Computed values

SOGGA predicts that cubic YPd<sub>2</sub>Sn [Fm-3m, No. 225] (at a pressure of 5 GPa) has a lowest optical phonon at the zone centre (negative if imaginary) of 82.98 cm⁻¹.

GGA-PBEsol predicts that orthorhombic V<sub>6</sub>B<sub>3</sub>C [Amm2, No. 38] has a volume of 9.4 Å³/atom.

r2SCAN meta-GGA gives trigonal HfTi<sub>2</sub>SiC<sub>4</sub> [P3m1, No. 156] (+1.6% biaxial (0001) strain at constant perpendicular cell length) an energy relative to the unstrained cell of 8.132 meV/atom and a mean in-plane stress, positive in tension of 6.063 GPa.

GGA-PBEsol gives monoclinic KNa<sub>2</sub>H<sub>3</sub>F<sub>6</sub> [C2/m, No. 12] a transverse speed of sound in a polycrystal of 2.082 km/s and an elastic Debye temperature of 293.4 K.

HISS gives rock-salt indium monoarsenide ((001) plane strained biaxially by -1%) a density of states within about 0.2 eV of the Fermi level of 0.449 states/eV per atom, a mean Fermi velocity of 9.000 10⁵ m/s, an energy relative to the unstrained cell of 2.145 meV/atom and a mean in-plane stress, positive in tension of -1.611 GPa.

rev-vdW-DF2 gives SiCl4 [I-42m] a volume of 28.2 Å³/atom.

r2SCAN+SOC gives rhombohedral SrCu<sub>4</sub>Sb<sub>2</sub> [R-3m, No. 166] a formation energy of -0.29 eV/atom.

PET-OMAD-S (machine-learned potential) predicts that TaMoAs2 [Imm2] (-1% biaxial strain in the (100) plane) has a volume of 16.3 Å³/atom.

GGA-PBEsol predicts that tetragonal HfTiSi<sub>2</sub>O<sub>8</sub> [I-4m2, No. 119] has a volume of 10.2 Å³/atom.

rVV10 gives monoclinic GaSiTe [C2/m, No. 12] a volume of 27.6 Å³/atom.

GGA-PBEsol gives In2Ga2P3Bi [Cmm2] a volume of 25.3 Å³/atom.

SOGGA gives monoclinic GaB<sub>3</sub>Sb<sub>2</sub>As<sub>2</sub> [Cm, No. 8] a lowest optical phonon at the zone centre (negative if imaginary) of 30.25 cm⁻¹.